{"formula": "tetragonal intermetallic SrTiPt2Al", "sg": "I-4m2", "xc": "DFT-PBEsol", "elastic constant C33 [GPa]": 167.1, "elastic constant C44 [GPa]": 36.10, "Poisson's ratio (Hill average)": 0.374, "longitudinal speed of sound in a polycrystal [km/s]": 4.020, "transverse speed of sound in a polycrystal [km/s]": 1.801, "elastic Debye temperature [K]": 223.6}
{"formula": "tetragonal intermetallic BaZn3Ga", "sg": "I4mm", "xc": "DFT-PBEsol", "elastic constant C33 [GPa]": 69.20, "elastic constant C44 [GPa]": 28.48, "Drude plasma energy (mean over directions) [eV]": 4.885, "Drude plasma energy (in the basal plane) [eV]": 4.838, "Drude plasma energy (along c) [eV]": 4.977, "resistivity times mean free path, ρλ (mean over directions) [10⁻¹⁶ Ω m²]": 13.66}
{"formula": "IrPt3Rh4", "sg": "R-3m", "xc": "DFT-PBEsol", "elastic constant C33 [GPa]": 532.5, "elastic constant C44 [GPa]": 133.2, "highest zone-centre vibration of the computed cell [cm⁻¹]": 236.6, "energy of mixing from IrRh and PtRh in the R-3m structure [meV/atom]": 19.50, "Poisson's ratio (Hill average)": 0.298, "longitudinal speed of sound in a polycrystal [km/s]": 5.328}
{"formula": "Nb4Ti2Mo3", "sg": "P-3m1", "xc": "DFT-PBEsol", "elastic constant C33 [GPa]": 261.7, "elastic constant C44 [GPa]": 60.10, "Poisson's ratio (Hill average)": 0.387, "longitudinal speed of sound in a polycrystal [km/s]": 5.504, "transverse speed of sound in a polycrystal [km/s]": 2.368, "elastic Debye temperature [K]": 314.0}
{"formula": "SrMg2Sn2", "sg": "I4/mmm", "xc": "DFT-PBEsol", "elastic constant C33 [GPa]": 74.46, "elastic constant C44 [GPa]": 10.62, "Drude plasma energy (mean over directions) [eV]": 3.182, "Drude plasma energy (in the basal plane) [eV]": 3.229, "Drude plasma energy (along c) [eV]": 3.087, "resistivity times mean free path, ρλ (mean over directions) [10⁻¹⁶ Ω m²]": 27.09}
{"formula": "hexagonal intermetallic YCuIn", "sg": "P63/mmc", "xc": "DFT-HSE06", "elastic constant C33 [GPa]": 90.82, "elastic constant C44 [GPa]": 46.66, "Poisson's ratio (Hill average)": 0.246, "longitudinal speed of sound in a polycrystal [km/s]": 4.378, "transverse speed of sound in a polycrystal [km/s]": 2.542, "elastic Debye temperature [K]": 300.1}
{"formula": "rhombohedral Ag3NO3S", "sg": "R3c", "xc": "DFT-PBEsol", "elastic constant C33 [GPa]": 51.42, "elastic constant C44 [GPa]": 7.10, "highest zone-centre vibration of the computed cell [cm⁻¹]": 1011, "Poisson's ratio (Hill average)": 0.417, "longitudinal speed of sound in a polycrystal [km/s]": 2.994, "transverse speed of sound in a polycrystal [km/s]": 1.127}
{"formula": "tetragonal MgHg2ZnTe4 (magnesium mercury zinc telluride)", "sg": "P-4m2", "xc": "DFT (LDA)", "elastic constant C33 [GPa]": 58.61, "elastic constant C44 [GPa]": 20.84, "Poisson's ratio (Hill average)": 0.348, "longitudinal speed of sound in a polycrystal [km/s]": 3.190, "transverse speed of sound in a polycrystal [km/s]": 1.540, "elastic Debye temperature [K]": 163.5}
{"formula": "tetragonal ZrPdNiSi2 (zirconium palladium nickel silicide)", "sg": "I-4m2", "xc": "DFT-HSE06", "elastic constant C33 [GPa]": 291.4, "elastic constant C44 [GPa]": 85.45, "Poisson's ratio (Hill average)": 0.319, "longitudinal speed of sound in a polycrystal [km/s]": 6.235, "transverse speed of sound in a polycrystal [km/s]": 3.215, "elastic Debye temperature [K]": 438.2}
{"formula": "rhombohedral intermetallic Zr2RuAl3", "sg": "R-3m", "xc": "DFT-HSE06", "elastic constant C33 [GPa]": 289.8, "elastic constant C44 [GPa]": 100.5, "Poisson's ratio (Hill average)": 0.251, "longitudinal speed of sound in a polycrystal [km/s]": 6.690, "transverse speed of sound in a polycrystal [km/s]": 3.856, "elastic Debye temperature [K]": 496.0}
{"formula": "rhombohedral InAlO3 (indium aluminum oxide)", "sg": "R3m", "xc": "DFT-PBEsol", "elastic constant C33 [GPa]": 324.1, "elastic constant C44 [GPa]": 105.3, "Poisson's ratio (Hill average)": 0.304, "longitudinal speed of sound in a polycrystal [km/s]": 7.389, "transverse speed of sound in a polycrystal [km/s]": 3.919, "elastic Debye temperature [K]": 587.6}
{"formula": "tetragonal HfZrTa2Si2 (hafnium zirconium tantalum silicide)", "sg": "I4mm", "xc": "DFT-PBEsol", "elastic constant C33 [GPa]": 350.9, "elastic constant C44 [GPa]": 88.88, "Poisson's ratio (Hill average)": 0.324}
{"formula": "hexagonal ScTi2B6 (scandium titanium boride)", "sg": "P6/mmm", "xc": "DFT-PBEsol", "elastic constant C33 [GPa]": 440.8, "elastic constant C44 [GPa]": 250.9, "Poisson's ratio (Hill average)": 0.113, "longitudinal speed of sound in a polycrystal [km/s]": 11.59, "transverse speed of sound in a polycrystal [km/s]": 7.657, "elastic Debye temperature [K]": 1208}
{"formula": "tetragonal LuZnNO", "sg": "P4/mmm", "xc": "DFT-PBEsol", "elastic constant C33 [GPa]": 425.4, "elastic constant C44 [GPa]": 107.3, "Poisson's ratio (Hill average)": 0.238, "longitudinal speed of sound in a polycrystal [km/s]": 5.782, "transverse speed of sound in a polycrystal [km/s]": 3.389, "elastic Debye temperature [K]": 491.9}
{"formula": "tetragonal Mg3BN3", "sg": "P4/mmm", "xc": "vdW-DF-cx", "elastic constant C33 [GPa]": 269.7, "elastic constant C44 [GPa]": 20.87, "Poisson's ratio (Hill average)": 0.310}
{"formula": "hexagonal intermetallic VIrRh", "sg": "P63/mmc", "xc": "DFT-PBEsol", "elastic constant C33 [GPa]": 545.6, "elastic constant C44 [GPa]": 105.5, "Poisson's ratio (Hill average)": 0.308, "longitudinal speed of sound in a polycrystal [km/s]": 5.799, "transverse speed of sound in a polycrystal [km/s]": 3.055, "elastic Debye temperature [K]": 427.3}
{"formula": "As2S2Se", "sg": "R-3m", "xc": "rVV10", "elastic constant C33 [GPa]": 46.02, "elastic constant C44 [GPa]": 22.43, "Poisson's ratio (Hill average)": 0.245}
{"formula": "Ga4AlSb5", "sg": "I-4m2", "xc": "DFT-PBEsol", "elastic constant C33 [GPa]": 80.97, "elastic constant C44 [GPa]": 38.80, "Poisson's ratio (Hill average)": 0.253, "Vickers hardness (empirical estimate) [GPa]": 4.667, "longitudinal speed of sound in a polycrystal [km/s]": 4.197, "transverse speed of sound in a polycrystal [km/s]": 2.415}
{"formula": "tetragonal intermetallic Mg3RhAg2", "sg": "P4/mmm", "xc": "DFT (LDA)", "elastic constant C33 [GPa]": 108.4, "elastic constant C44 [GPa]": 65.79, "Poisson's ratio (Hill average)": 0.298, "longitudinal speed of sound in a polycrystal [km/s]": 4.758, "transverse speed of sound in a polycrystal [km/s]": 2.550, "elastic Debye temperature [K]": 336.4}
{"formula": "SrTlB2O6", "sg": "R-3", "xc": "DFT-PBEsol", "elastic constant C33 [GPa]": 95.50, "elastic constant C44 [GPa]": 34.77, "Poisson's ratio (Hill average)": 0.353, "longitudinal speed of sound in a polycrystal [km/s]": 4.954, "transverse speed of sound in a polycrystal [km/s]": 2.364, "elastic Debye temperature [K]": 337.1}
{"formula": "SrCaNBr", "sg": "P-3m1", "xc": "DFT-PBEsol", "elastic constant C33 [GPa]": 103.3, "elastic constant C44 [GPa]": 29.13, "Poisson's ratio (Hill average)": 0.249, "longitudinal speed of sound in a polycrystal [km/s]": 4.847, "transverse speed of sound in a polycrystal [km/s]": 2.802, "elastic Debye temperature [K]": 331.8}
{"formula": "hexagonal La3CuAl3Ge2 (lanthanum copper aluminum germanide)", "sg": "P-62m", "xc": "DFT-PBEsol", "elastic constant C33 [GPa]": 141.9, "elastic constant C44 [GPa]": 73.53, "Poisson's ratio (Hill average)": 0.282, "longitudinal speed of sound in a polycrystal [km/s]": 4.614, "transverse speed of sound in a polycrystal [km/s]": 2.542, "elastic Debye temperature [K]": 301.6}
{"formula": "rhombohedral Zr3ON", "sg": "R32", "xc": "DFT-PBEsol", "elastic constant C33 [GPa]": 341.7, "elastic constant C44 [GPa]": 112.4, "Poisson's ratio (Hill average)": 0.259, "longitudinal speed of sound in a polycrystal [km/s]": 7.038, "transverse speed of sound in a polycrystal [km/s]": 4.012, "elastic Debye temperature [K]": 550.1}
{"formula": "rhombohedral MgCd2Zn2O5 (magnesium cadmium zinc oxide)", "sg": "R3m", "xc": "DFT-PBEsol", "elastic constant C33 [GPa]": 212.8, "elastic constant C44 [GPa]": 20.84, "Poisson's ratio (Hill average)": 0.388, "longitudinal speed of sound in a polycrystal [km/s]": 5.223, "transverse speed of sound in a polycrystal [km/s]": 2.234, "elastic Debye temperature [K]": 316.5}